DFT results

Q: What does transition-state theory on optB88-vdW//r2SCAN+rVV10 give for the reaction O-H* + Hf(NMe2)4 → O-Hf(NMe2)3* + HNMe2 (Hf(NMe2)4 = tetrakis(dimethylamido)hafnium) at a full inhibitor layer of benzotriazole (bound by benzotriazole + OH* → C6H4N3* + H2O; 2.1 per nm²), less one molecule per cell, on amorphous SiO₂ with 4.1 OH/nm² (lateral cell area 1.45 nm², under 10 Pa of gas) (remark: not checked against measurements; one patch of a glass that a learned potential made; the reference layer relaxed to a lower form; the slab has a lower form; with estimated vibrations)?
A: The log10 of the rate constant of the reaction from the adsorbed state in s⁻¹ (250 °C) is 9.2.

Task: estimate the transition-state theory on rev-vdW-DF2//r2SCAN+rVV10 result for the reaction Ru(chd)(CO)2* + H2 → RuH(CO)2(chd·H)* (and then RuC8H10O2 leaves to the gas) on amorphous Si3N4 with 4.3 NH2 and 4.3 NH per nm², carrying the product of Ru(chd)(CO)3 → Ru(chd)(CO)2* + CO (lateral cell area 1.16 nm², under 10 Pa of gas) (remark: not checked against measurements; its edge-sharing tetrahedra may be unusually reactive; one patch of a glass that a learned potential made; the slab has a lower form).
Answer: log10 of the rate constant of the reaction from the adsorbed state in s⁻¹ (250 °C) 3.7

Task: estimate the transition-state theory on optB88-vdW//r2SCAN+rVV10 result for the reaction Mo(CO)6 → Mo(CO)5* + CO at a full inhibitor layer of ethanol (bound by EtOH + OH* → C2H5O* + H2O; 5.4 per nm²) on amorphous Al₂O₃ with 7.2 OH/nm² (lateral cell area 1.11 nm², under 10 Pa of gas) (remark: not checked against measurements; a higher saddle may lie on the way; a surface atom is drawn up, over an unknown barrier; an unconfirmed saddle; one patch of a glass that a learned potential made; the slab has a lower form; with estimated vibrations).
Answer: log10 of the rate constant of the reaction from the adsorbed state in s⁻¹ (250 °C) -14.9

Task: estimate the transition-state theory on HSE06-D3(BJ)//r2SCAN+rVV10 result for the reaction HfCl4 → HfCl3* + Cl* at a full inhibitor layer of (dimethylamino)trimethylsilane (bound by SiMe3(NMe2) → SiC3H9* + C2H6N*; 0.8 per nm²) on bare amorphous HfO₂ surface (lateral cell area 1.19 nm², under 10 Pa of gas) (remark: not checked against measurements; from a constrained structure, not a true saddle; one patch of a glass that a learned potential made; with estimated vibrations).
Answer: log10 of the rate constant of the reaction from the adsorbed state in s⁻¹ (250 °C) 11.5

Q: What does transition-state theory on optB88-vdW//r2SCAN+rVV10 give for the reaction Hf(MeCp)2Me(OMe) → C14H19HfO* + H* (by C-H scission; Hf(MeCp)2Me(OMe) = methoxo(methyl)bis(methylcyclopentadienyl)hafnium) at a full inhibitor layer of butylphosphonic acid (bound by BuPO3H2 → PC4H10O3* + ½ H2; 5.4 per nm²), less one molecule per cell, on clean (110) facet of W (lateral cell area 1.48 nm², under 10 Pa of gas) (remark: not checked against measurements; from a constrained structure, not a true saddle; the reference layer relaxed to a lower form; with estimated vibrations)?
A: The log10 of the rate constant of the reaction from the adsorbed state in s⁻¹ (250 °C) is -31.9.

Task: estimate the transition-state theory on optB88-vdW//r2SCAN+rVV10 result for the reaction HfCp2Me2 → Hf(C5H5)Me2* + C5H5* (HfCp2Me2 = bis(cyclopentadienyl)dimethylhafnium) on clean (0001) facet of Ru (lateral cell area 1.01 nm², under 10 Pa of gas) (remark: r2SCAN+rVV10 missed its lab check on sticking probabilities; a higher saddle may lie on the way).
Answer: log10 of the rate constant of the reaction from the adsorbed state in s⁻¹ (250 °C) 12.7, log10 of the reverse rate constant in s⁻¹ (250 °C) -3.0 and log10 of the reaction probability per collision (250 °C) 0.0